DFT results

With LC-ωPBE-D3(BJ)/SMD//B3LYP-D4, we obtain for the cleavage of the Ge–Ge bond in GeH₂(OH)-GeH₃ (Ge cluster model) by HF in aqueous solution (3 added explicit waters, c(etchant) = 1 mol/L, along the associative path) (remark: this method missed its lab check; no saddle was found, so a constrained structure stands in for it; in ωB97M-V/SMD it lies below a neighboring minimum, so is no barrier from that side) a free energy of the Ge–Ge cleavage transition state TS2 at 25 °C relative to the reactants at infinite separation of 155.3 kJ mol⁻¹. With ωB97M-V/SMD//B3LYP-D4, we obtain for the aqueous cleavage of the Si-O bond of Si(OH)3-OAl(OH)3⁻ (a cluster model of a silicate of Al) by HF with H3O⁺ (3 further explicit waters, etchant at 1 mol/L, its parts already together, associative path) (remark: this method missed its lab check; in ωB97M-V/SMD it lies below a neighboring minimum, so is no barrier from that side; includes the metal's uptake of water; the metal may hold too few waters; forms with a further bridge, which can be much lower, were left out) a free energy of the second transition state (2 hydrogen transfers) with respect to the isolated reactants at 25 °C of -5.5 kJ mol⁻¹ and a Gibbs free energy of the fourth transition state (H transfer) relative to the separated reactants at 25 °C of -6.9 kJ mol⁻¹. Calculations on the cleavage of the Ge-H bond in Ge(GeH₃)₂(OH)-H (Ge cluster model) by aqueous OH⁻ (3 added explicit waters, c(etchant) = 1 mol/L, along the associative path) with ωB97M-V/C-PCM//B3LYP-D4 (remark: this method missed its lab check; no saddle was found, so a constrained structure stands in for it) yield a ΔG of TS2 vs. separated reactants (Ge–H cleavage, 25 °C) of 93.9 kJ mol⁻¹. Calculations on the aqueous cleavage of the Si-Si bond of SiH3-SiH3 (a cluster model of silicon) by HO2⁻ (keeping its O-O bond) (3 further explicit waters, etchant at 1 mol/L, associative path) with PBE0-D3(BJ)/SMD//B3LYP-D4 (remark: this method missed its lab check; no saddle was found, so a constrained structure stands in for it) yield a free energy of the Si–Si cleavage transition state TS2 at 25 °C relative to the reactants at infinite separation of 62.4 kJ mol⁻¹. Calculations on H₃PO₄-mediated Si–O bond scission in the SiO₂ model cluster Si(OSiH₃)₂(OH)-OH in water (3 added explicit waters, c(etchant) = 1 mol/L, along the associative path) with PBE0-D3(BJ)/SMD//B3LYP-D4 (remark: this method missed its lab check; in ωB97M-V/SMD it lies below a neighboring minimum, so is no barrier from that side) yield a G(TS2) − G(separated reactants) for H transfer at 25 °C of 51.2 kJ mol⁻¹. With PBE0-D3(BJ)/SMD//B3LYP-D4, we obtain for HF-mediated Si–Ge bond scission in the SiGe model cluster Si(GeH₃)₃-GeH₃ in water (3 added explicit waters, c(etchant) = 1 mol/L, along the associative path) (remark: this method missed its lab check; no saddle was found, so a constrained structure stands in for it) a ΔG of TS2 vs. separated reactants (Si–Ge cleavage, 25 °C) of 131.9 kJ mol⁻¹. Calculations on the aqueous cleavage of the Si-Si bond of SiH3-SiH3 (a cluster model of silicon) by F⁻ with NH4⁺ (3 additional explicit water molecules, 1 M preassociated etchant, associative pathway) with ωB97M-V/SMD//B3LYP-D4 (remark: this method missed its lab check; no saddle was found, so a constrained structure stands in for it) yield a free energy of the Si–Si cleavage transition state TS2 at 25 °C relative to the reactants at infinite separation of 86.1 kJ mol⁻¹ and a Gibbs energy ΔG of transition state 3 (silicon–oxygen bond formation) at 25 °C with respect to the reactants at infinite separation of 89.8 kJ mol⁻¹. With LC-ωPBE-D3(BJ)/SMD//B3LYP-D4, we obtain for the Si–C bond-breaking reaction between H2O and the organosilicate low-k model compound Si(CH₃)₃-CH₃ in the aqueous phase (3 further explicit waters, in pure water, dissociative path) (remark: this method missed its lab check; no saddle was found, so a constrained structure stands in for it) a Gibbs free energy ΔG at 25 °C of the second transition state, in which the Si–O bond forms and hydrogen is transferred, referenced to infinitely separated reactants of 212.4 kJ mol⁻¹. Calculations on rupture of the Si–O linkage of Si(OSiH₃)₃-OH (a molecular model of SiO₂) on attack by HF together with HCl in water (3 additional explicit water molecules, 1 M preassociated etchant, associative pathway) with PBE0-D3(BJ)/SMD//B3LYP-D4 (remark: this method missed its lab check; in ωB97M-V/SMD it lies below a neighboring minimum, so is no barrier from that side) yield a G(TS2) − G(separated reactants) for H transfer at 25 °C of 48.1 kJ mol⁻¹, a Gibbs energy ΔG of transition state 3 (hydrogen transfer step) with respect to infinitely separated reactants at 25 °C of 44.3 kJ mol⁻¹ and a Gibbs free energy of the fourth transition state (H transfer) relative to the separated reactants at 25 °C of 45.1 kJ mol⁻¹. With PBE0-D3(BJ)/SMD//B3LYP-D4, we obtain for the aqueous cleavage of the B-O bond of B(OH)2-OSi(OH)3 (a cluster model of borosilicate glass) by H2PO4⁻ (3 further explicit waters, etchant at 1 mol/L, associative path) (remark: this method missed its lab check; in ωB97M-V/SMD it lies below a neighboring minimum, so is no barrier from that side) a G(TS2) − G(separated reactants) for H transfer at 25 °C of 27.3 kJ mol⁻¹ and a Gibbs energy ΔG of the B–O bond-breaking transition state TS3 at 25 °C referenced to infinitely separated reactants of 33.4 kJ mol⁻¹. Calculations on HF-mediated Si–Ge bond scission in the SiGe model cluster SiH₂(OH)-Ge(GeH₃)₃ in water (3 added explicit waters, c(etchant) = 1 mol/L, along the associative path) with ωB97M-V/SMD//B3LYP-D4 (remark: this method missed its lab check; in ωB97M-V/SMD it lies below a neighboring minimum, so is no barrier from that side) yield a ΔG of TS2 vs. separated reactants (Si–Ge cleavage, 25 °C) of 49.2 kJ mol⁻¹. Calculations on the aqueous cleavage of the Si-O bond of Si(NH2)2(OH)-OSiH3 (a cluster model of silicon oxynitride) by acid hydrolysis with H3O⁺ (3 further explicit waters, etchant at 1 mol/L, associative path) with r2SCAN-D4/SMD//B3LYP-D4 (remark: this method missed its lab check; in ωB97M-V/SMD it lies below a neighboring minimum, so is no barrier from that side) yield a G(TS2) − G(separated reactants) for H transfer at 25 °C of -18.4 kJ mol⁻¹. Calculations on the aqueous cleavage of the Si-O bond of Si(OH)2-O in the ring Si(OH)2O(Si(OH)2O) (a cluster model of strained SiO2) by acid hydrolysis with H3O⁺ (3 added explicit waters, c(etchant) = 1 mol/L, along the associative path) with r2SCAN-D4/SMD//B3LYP-D4 (remark: this method missed its lab check; the vibrations don't confirm a saddle; probably too high, as the hydronium must stay beside the bond) yield a free energy at 25 °C of the transition state TS2 for Si–O cleavage with 2-fold H transfer relative to the reactants at infinite separation of 42.6 kJ mol⁻¹. Calculations on the aqueous cleavage of the Si-O bond of SiF2-O in the ring SiF2O(SiH2O)4 (a cluster model of SiO2) by water (helped by H3PO4) (3 added explicit waters, c(etchant) = 1 mol/L, along the associative path) with LC-ωPBE-D3(BJ)/SMD//B3LYP-D4 (remark: this method missed its lab check; in ωB97M-V/SMD it lies below a neighboring minimum, so is no barrier from that side) yield a G(TS2) − G(separated reactants) for H transfer at 25 °C of 35.0 kJ mol⁻¹. Calculations on the aqueous cleavage of the Ge-O bond of Ge(OH)3-OH by H2O2 (keeping its O-O bond) (3 added explicit waters, c(etchant) = 1 mol/L, along the associative path) with LC-ωPBE-D3(BJ)/SMD//B3LYP-D4 (remark: this method missed its lab check; in ωB97M-V/SMD it lies below a neighboring minimum, so is no barrier from that side) yield a G(TS2) − G(separated reactants) for H transfer at 25 °C of 51.8 kJ mol⁻¹. Calculations on the Si–O bond-breaking reaction between H2O and the organosilicate low-k model compound Si(OSiH₃)(CH₃)₂-OSiH₃ in the aqueous phase (3 additional explicit water molecules, pure water, associative mechanism) with PBE0-D3(BJ)/SMD//B3LYP-D4 (remark: this method missed its lab check; in ωB97M-V/SMD it lies below a neighboring minimum, so is no barrier from that side) yield a G(TS2) − G(separated reactants) for H transfer at 25 °C of 112.7 kJ mol⁻¹ and a Gibbs free energy of the third transition state (Si–O cleavage with 2 H transfers) relative to the separated reactants at 25 °C of 121.0 kJ mol⁻¹.